Crystal  Symmetry  Case  Functional  Remark  Result
AlN, layered hexagonal, buckling suppressed by constraint, Zr dopant on 6.25% and compensating V_cation on 2.08% of cation sites  -  film constrained in plane to the (0001) net of the wurtzite phase, equibiaxial strain +1%, alloy modeled by one Al44Zr3N48 SQS  PBEsol  not checked against measurements  unit-cell edge length a 3.189 Å; lattice constant c 4.382 Å
Na-for-W substitution in amorphous W64B20N16  -  site average  RPBE on r²SCAN geometries  not checked against measurements; a learned potential made the glass; only 2 sites gave a value; sites were chosen for an easy hop of the host's atom  solute–vacancy binding energy for an adjacent W vacancy (positive = attraction) 0.80 eV
Pbca-ZrO2 (antipolar orthorhombic polymorph)  -  epitaxially strained to the (011) plane of the polar phase at -3% biaxial strain, in its own lowest-energy orientation  r²SCAN  not checked against measurements  shortest axis of the pseudocubic unit cell 5.057 Å; middle pseudocubic lattice parameter 5.084 Å; longest pseudocubic lattice constant 5.127 Å
Bi at the Σ19(331)[1-10] STGB in fcc Cu  -  Cu substitutional site, 1.8 Å off the boundary plane, 1 solute/1.11 nm²  r²SCAN  this method missed its lab check  segregation energy ΔE_seg from a bulk Cu substitutional site (negative if bound) -0.56 eV
monoclinic gallium(III) oxide  -  substitutional magnesium on the gallium site complexed with substitutional magnesium on the gallium site, charge 0, spin 1, on the Ga site with 4 O at a mean 1.84 Å and the Ga site with 6 O at a mean 2.00 Å, about C1 symmetry, nucleus: Mg with 4 O at 1.87 to 1.99 Å, part of the defect, 1.97 Å from the atom with the most spin  PBEsol on HSE06 geometries  -  magnesium-25 quadrupole coupling constant eQV_zz/h -14.7 MHz; Voronoi spin population of the atom -0.005 electrons
In-Ga-O in the amorphous phase (In:Ga at. ratio 1:5)  -  Ga atom (bonded to 4 O; 2.83 Å from the defect) at interstitial H (charge +1; as a hydroxyl; nearest metals Ga at 2.4 Å, Ga at 2.5 Å, Ga at 2.6 Å, Ga at 2.8 Å and Ga at 3.1 Å)  r²SCAN  not checked against measurements; a learned potential made the glass; includes a lasting rearrangement of the glass; without the cell's charged background, about 0.2 eV higher per unit of positive charge; with the core hole its sign may differ  initial-state gallium 1s core-electron binding energy minus its mean value in the film without defects -0.27 eV; change in the atom's initial-state Ga 1s binding energy on introducing the defect 0.00 eV
Ni3Si  Pm-3m  Ni migration by the vacancy mechanism, self-diffusion, rich limits set by the pure elements or spontaneous vacancies, ignoring other compounds  PBEsol on r²SCAN geometries  the same calculation in r2SCAN missed its lab check; an upper bound; diffusion in real samples may be far faster  Ni-rich activation energy for diffusion via equilibrium vacancies 2.84 eV; Si-rich activation energy for diffusion via equilibrium vacancies 2.14 eV
H3PO4-assisted hydrolysis of the Si–N bond in the SiCN cluster model Si(OH)3-N(CH3)2 in aqueous solution  -  3 added explicit waters, c(etchant) = 1 mol/L, along the associative path  ωB97M-V/SMD//B3LYP-D4  this method missed its lab check; ωB97M-V's Si-N barriers are far below those from measured etch rates  gas-phase ΔE_el part of the activation Gibbs energy at 25 °C 81.8 kJ mol⁻¹; continuum solvation component of the Gibbs free energy barrier at 25 °C -61.9 kJ mol⁻¹; ZPE correction to the activation free energy at 25 °C -2.8 kJ mol⁻¹; −TΔS contribution to ΔG‡ at 25 °C 1.9 kJ mol⁻¹
H/Si(110) (initially one H atop each surface Si) with 1.6 × 10¹⁴ cm⁻² of added HCl  -  recoil ejection of H from the surface, outward normal impulse on the hydrogen atom, bound to 1 surface silicon atom and recessed 1.12 Å from the highest atom, 1.25 nm² simulation cell at 0 K  r²SCAN molecular dynamics  this method missed its lab check on differences between elements' cohesive energies; from the kinematics of one elastic head-on hit from behind, so not a sputtering threshold  minimum incident He ion energy to reach the recoil threshold 6.19 eV; minimum incident Ne ion energy to reach the recoil threshold 22.0 eV; minimum incident Ar ion energy to reach the recoil threshold 41.4 eV; minimum incident Kr ion energy to reach the recoil threshold 84.7 eV; minimum incident Xe ion energy to reach the recoil threshold 132 eV; electron energy E_e required to produce the threshold recoil in a head-on elastic collision 1.83 keV
amorphous SiO2 with one OH group to six Si (modelled as Si36O75H6)  -  reaction Si-OH + H2S → Si-SH + H2O of one molecule with one Si-OH bond, at the bond with the lowest transition state found  r²SCAN on r²SCAN+rVV10 geometries  barely checked against measurements; the glass is a bond-switching model; probably about 0.2 eV too low, to judge by coupled cluster on molecules  activation barrier ΔE‡ referenced to the molecule's most stable precursor state at the bond 1.68 eV
MgO  Fm-3m  Li on Mg's site next to Na on Mg's site, charge 0, spin 1, about C2v symmetry, nucleus: Mg with 6 O at 2.02 to 2.14 Å, 2.14 Å from the atom with the most spin, mean of 2 alike  PBEsol on HSE06 geometries  HSE06, which gave the structure, may spread the hole too far; the isotropic part lacks core polarization  A_iso(²⁵Mg) 1.41 MHz; axial component b of the ²⁵Mg hyperfine tensor (A_∥ = A_iso + 2b) -0.22 MHz
zinc-blende AlAs  F-43m  Be on Al's site next to O on As's site, charge 0, C3v symmetry, local vibrational mode: the 3rd highest of 7  r²SCAN  may lie within the host's longitudinal optical band  proportion of the vibrational mode's kinetic energy carried by an Al neighbour 1.93 Å away from the O of the defect (greatest share of 3 such neighbours) 0.21; fraction of the mode's kinetic energy on an Al atom 1.93 Å from the defect's O (2nd largest fraction among 3 such atoms) 0.20; KE(Al)/KE(mode) for Al at 1.93 Å from defect O (3rd highest ratio of 3 such atoms) 0.20; fractional contribution of the defect's oxygen atom to the kinetic energy of the mode 0.18
thermal ALD of Ir on Ir(100) from Ir(acac)3, then B2H6  -  doses: 10 Pa for 2 s then 100 Pa for 10 s, with 5 s purges, acac: acetylacetonate  a mean-field microkinetic model on r²SCAN+rVV10//rev-vdW-DF2 (worse than guessing on published processes)  this model missed its lab check; the model has no sink for the precursor's carbon, so any that stays limits growth; saturation is unsure, as dense layers rebuild the surface; no growth of Ir, with solid B favoured; that may be false, as this functional puts deposition too far uphill  net Ir atom uptake per ALD cycle at 200 °C 0.00 atoms/nm²; net Ir atom uptake per ALD cycle at 300 °C 0.00 atoms/nm²; net Ir atom uptake per ALD cycle at 400 °C 0.00 atoms/nm²
one adsorbed Ti atom on an W(211) substrate  -  -  transition-state theory on r²SCAN+rVV10 with PBEsol's prefactor  this method missed its lab check on barriers; the program warned about an electronic state; the slab's magnetism may be an artefact  single-path hopping rate in the most favorable direction at 25 °C 1400 s⁻¹; single-path hopping rate in the most favorable direction at 100 °C 110000 s⁻¹; single-path hopping rate in the most favorable direction at 250 °C 1.6e+07 s⁻¹; single-path hopping rate in the most favorable direction at 400 °C 2.5e+08 s⁻¹
2H-molybdenum ditelluride  -  platinum interstitial, chemical potentials referenced to the elemental phases  r²SCAN+rVV10 with HSE06 band edges  a lower state may be missing; not checked against measurements  defect formation enthalpy with the Fermi energy at midgap 1.13 eV; stable charge state q at midgap E_F 0.00 e
tantalum diboride (TaB2)  P6/mmm  substitutional iron on the tantalum site  PBEsol on r²SCAN geometries  not checked against measurements  heat of solution of iron (references: bulk Fe and bulk Ta) 1.20 eV